Task: estimate the transition-state theory on optB88-vdW//r2SCAN+rVV10 result for the reaction [C7H5O2]* + MoCl5 → Cl* + [C7H5O2]MoCl4* at a full inhibitor layer of benzoic acid (bound by PhCOOH → C7H5O2* + ½ H2; 2.0 per nm²) on clean (110) facet of Mo (1.54 nm² surface unit cell, gas-phase pressure of 10 Pa) (remark: not checked against measurements; a higher saddle may lie on the way; no saddle was found; the product can fall back, so it assumes a further step that takes 1 s; the products lie above the transition state; with estimated vibrations).
Answer: log10 of the net rate per site in s⁻¹ at 250 °C, ignoring competing reactions -3.6, log10 of the net rate per site in s⁻¹ at 400 °C, ignoring competing reactions -2.8 and log10 of the net rate per site in s⁻¹ at 550 °C, ignoring competing reactions -4.0

Task: estimate the transition-state theory on r2SCAN+rVV10 result for the reaction Hf(MeCp)2Me2 → C14H19Hf* + H* (by C-H scission; Hf(MeCp)2Me2 = dimethylbis(methylcyclopentadienyl)hafnium) at a full inhibitor layer of bis(dimethylamino)dimethylsilane (bound by SiMe2(NMe2)2 → SiC4H12N* + C2H6N*; 1.3 per nm²), less one molecule per cell, on clean (110) facet of W (1.48 nm² surface unit cell, gas-phase pressure of 10 Pa) (remark: not checked against measurements; a higher saddle may lie on the way; with estimated vibrations).
Answer: log10 of the net rate per site in s⁻¹ at 150 °C, ignoring competing reactions 4.1, log10 of the net rate per site in s⁻¹ at 250 °C, ignoring competing reactions 4.1 and log10 of the net rate per site in s⁻¹ at 350 °C, ignoring competing reactions 4.0